DFT results

Calculations on a Se substitutional on S (site 3 of 3) in Mo4S3Te5 (space group Cm) (sublattice concentration 1/6) with revPBE (remark: doubtful: it includes the strain energy of another functional's geometry) yield a substitution energy of 0.2 eV.
Calculations on a Bi substitutional on Si in CaF2-type cobalt disilicide (sublattice concentration 1/16) with r2SCAN yield a substitution energy of 3.4 eV.
With LDA, we obtain for an In substitutional on Sn in Si3Ge2Sn (space group P3m1) (sublattice concentration 1/4) a substitution energy of 0.3 eV.
With rVV10, we obtain for a Sb substitutional on Nb in niobium tungsten sulfide NbWS4 (space group P-6m2) (sublattice concentration 1/4) a substitution energy of 4.7 eV.